Computed values

formula & space group & method & result \\
\hline
Sr2CaF6 & Immm & r2SCAN & linear pressure coefficient of E$_g$ 68.4 meV/GPa; calculated dE_g/d ln V -5.38 eV; calculated logarithmic volume derivative of the minimum direct bandgap -5.53 eV; bulk modulus B 78.7 GPa \\
Cu$_2$In$_2$MgS$_5$ & Cm, #8 & r2SCAN & second-order elastic constant C$_{46}$ -6.3 GPa \\
Cl$_8$Li$_2$PaSr & Cmmm, #65 & HSE06 & calculated energy band gap 3.27 eV \\
Al$_2$IrLa & Cmcm, #63 & r2SCAN & V$_{zz}$(La) 14.0 ×10²¹ V/m²; EFG asymmetry parameter η at the La site 0.86; La quadrupolar coupling constant C$_Q$ (absolute value) 69.5 MHz; frequency of the uppermost La NQR line 13.7 MHz; V$_{zz}$(Al) 2.78 ×10²¹ V/m²; EFG asymmetry parameter η at the Al site 0.02 \\